Within HSE06, Sc at the Hf position neighboring H in an interstitial position in monoclinic HfO$_{2}$ (P2$_{1}$/c) (ground-state configuration in each charge state) (remark: the pair may not be bound; not checked against measurements) is found to have a relaxation volume in charge state -2 with the Fermi level at the valence band maximum of 4.4 Å3, a relaxation volume in charge state -2 with the Fermi level at the conduction band minimum of 4.3 Å3, a linear strain dependence of the formation energy under in-plane biaxial tension on (001), defect charge -2, Fermi level pinned at the valence band edge of -142 meV/% and a formation energy change per unit tensile strain under [100] uniaxial stress, q = -2, E$_{F}$ at the valence band maximum of -131 meV/%. Hf on Al's site next to interstitial H in theta-Al2O3 (C2/m) (in its lowest form at each charge) was studied in HSE06 (remark: not checked against measurements), where its relaxation volume in charge state -1 with the Fermi level at the valence band maximum equals 15.6 Å3 and its relaxation volume in charge state -1 with the Fermi level at the conduction band minimum equals 8.3 Å3.